Calculated properties

Q: What does MACE-MPA-0 (machine-learned potential) give for rhombohedral Ti₆WO₁₂ [R3̄, no. 148]?
A: The lowest optical phonon at the zone centre (negative if imaginary) is 97.84 cm⁻¹.

Task: estimate the SevenNet-l3i5+D3(BJ) (machine-learned potential) result for rhombohedral MgCd₂ZnS₄ [R3m, no. 160].
Answer: shear modulus (Hill average) 16.12 GPa, Young's modulus (Hill average) 44.53 GPa, elastic constant C11 87.18 GPa, elastic constant C12 49.96 GPa, elastic constant C13 46.36 GPa and elastic constant C33 102.8 GPa